crystal	space group	functional	photon energy at which the direct absorption coefficient reaches 1 μm⁻¹ [eV]	theoretical excess of the optical onset over the energy gap [eV]	photon energy at which the direct absorption coefficient reaches 10 μm⁻¹ [eV]	α_direct at λ = 589 nm [per μm]	ideal solar cell efficiency for a 0.5 μm thick absorber with direct absorption only [%]
Yb2O2(CO3)	Cmcm, orthorhombic	r2SCAN shifted to the HSE06 gap	4.71	0.09	5.06	0.00	0.0